{"formula": "Fe4Ir3Al", "sg": "P2_1/m", "case": "(001)-oriented surface", "xc": "RPBE", "remark": "on (001), C next to Fe and Ir, O to Al, Fe and Ir", "energy of CO's fragments side by side in RPBE [eV]": -0.23}